| Formula | Symmetry | Theory | Ordinary index no at 589 nm (E ⊥ c) | n (E ∥ c, λ = 589 nm) |
|---|---|---|---|---|
| LiAgAt2 | No. 156 | r2SCAN shifted to the HSE06 gap with spin–orbit coupling | 2.36 | 2.37 |